Calculated properties

La6ZnSnN2 in Fm-3m by DFT (r2SCAN) → shear modulus of elasticity 44 GPa, Young's modulus 110 GPa
BaAg2GeS4 in P3_121 by r2SCAN+rVV10 (remark: another defect is cheaper) → formation energy of the most stable exchange antisite pair 2.23 eV
Mg3Ni3Al2 in R-3m, (10-10)-oriented surface, spin polarisation off by DFT (r2SCAN) → surface energy per unit area 1.5 J m⁻²
Sc2ON in I4_1/amd by DFT (r2SCAN) → K_0 201 GPa
K2BeS2 in Ibam, (130) surface by DFT (r2SCAN) → surface energy per unit area 0.3 J m⁻²
NaSc7HfTiN10 in R3m by DFT (LDA) → net magnetization 0.0 μB per atom
Sr2SmNbO6 in P2_1/c, (11-1)-oriented surface by DFT (r2SCAN) → surface energy per unit area 1.1 J m⁻²
BeF2 (beryllium fluoride) in P-1 by r2SCAN+rVV10 → K_0 7 GPa; vs experiment: BeF2 (amorphous): bulk modulus = 19 GPa (adiabatic)